{"formula": "tetragonal ordered Rb₀.₅K₀.₅NbO₃", "sg": "P4/mmm", "xc": "TPSS", "calculated smallest direct gap [eV]": 1.617}
{"formula": "Ca2PBr", "sg": "P-6m2", "xc": "revTPSS", "calculated smallest direct gap [eV]": 1.586}
{"formula": "NaCl-type calcium monotelluride", "case": "-2% uniaxial strain along [001]", "xc": "GW (G₀W₀@PBE)", "calculated smallest direct gap [eV]": 3.846}
{"formula": "cubic rubidium silicofluoride (Rb₂SiF₆)", "sg": "Fm-3m", "case": "+1% uniaxial strain along [111]", "xc": "HSE06@PBE", "calculated smallest direct gap [eV]": 9.550}
{"formula": "orthorhombic Li₃PS₂Se₂", "sg": "Fmm2", "case": "-3% uniaxial strain along [001]", "xc": "HSE06@PBE", "calculated smallest direct gap [eV]": 2.630}
{"formula": "BiSbSeTe₂", "case": "two-dimensional (2D) nanosheet, +4.5% uniaxial strain in its plane, at right angles to a shortest lattice vector, other dimensions held", "xc": "PBE0@PBE", "calculated smallest direct gap [eV]": 1.675}
{"formula": "tetragonal ordered Si₀.₅Ge₀.₂₅Sn₀.₂₅", "sg": "P-4m2", "case": "-1% biaxial strain in the (001) plane", "xc": "PBEsol", "remark": "doubtful: the gap is so narrow that the bands may be crossed or inverted", "calculated smallest direct gap [eV]": 0.196}
{"formula": "rock-salt BaSe", "sg": "Fm-3m", "case": "-0.75% biaxial strain in the (001) plane", "xc": "GW (G₀W₀@PBE)", "calculated smallest direct gap [eV]": 3.234, "lab value": "unstrained BaSe (NaCl structure, Fm-3m): smallest direct gap = 3.66 eV (2 K, at X)"}
{"formula": "hexagonal yttrium sesquioxide (Y₂O₃)", "sg": "P6/mmm", "case": "started as P-62m", "xc": "GW (G₀W₀@PBE)", "calculated smallest direct gap [eV]": 3.889, "lab value": "Y2O3 (Ia-3): band gap = 5.6 eV (approximate)"}
{"formula": "cubic ordered Sr₀.₅Ca₀.₅SnO₃", "sg": "Fm-3m", "xc": "HSE03", "calculated smallest direct gap [eV]": 2.951}
{"formula": "2H-plumbous iodide", "sg": "P-3m1", "case": "-2.4% biaxial strain in the (0001) plane", "xc": "LDA", "calculated smallest direct gap [eV]": 2.064, "lab value": "unstrained PbI2 (P-3m1): band gap = 2.32 eV (298 K, direct)"}
{"formula": "tetragonal Sr₂HfPbO₆ (strontium hafnium lead oxide)", "sg": "P4/m", "xc": "LAK", "calculated smallest direct gap [eV]": 2.012}
{"formula": "trigonal Al₃P₂As", "sg": "P3m1", "case": "+1.5% uniaxial strain along [1-100]", "xc": "PBE0@PBE", "calculated smallest direct gap [eV]": 3.079}
{"formula": "trigonal ordered Al₀.₅Ga₀.₅N", "sg": "P3m1", "xc": "HSE06@PBE", "calculated smallest direct gap [eV]": 4.232}
{"formula": "YIn2N3", "sg": "Immm", "case": "+1.6% biaxial strain in the (001) plane", "xc": "PBE", "calculated smallest direct gap [eV]": 0.432}
{"formula": "orthorhombic ordered Hf₀.₅Ti₀.₅O₂", "sg": "Pmn2₁", "case": "at 6 GPa", "xc": "PBE", "calculated smallest direct gap [eV]": 2.201}